Compound & Space group & Method & Remark & SrMg$_4$O$_5$–SrZn$_4$O$_5$ mixing energy (C2/m endmembers as reference) [meV per atom] \\
\hline
monoclinic SrMg$_2$Zn$_2$O$_5$ & #12 & MACE-MPA-0 (machine-learned potential) & doubtful: the cell and its end members may not have kept one structure & -27.13 \\